Calculated properties

When a lanthanum–oxygen divacancy (V_La–V_O) in A-La₂O₃ (net charge -2, electron spin 1/2, host O site with 4 bonds to La averaging 2.39 Å, symmetry close to Cs) is calculated with HSE06 hybrid DFT, the total spin-up minus spin-down population of the La atoms is 0.69 electrons and the total spin-up minus spin-down population of the O atoms is 0.32 electrons.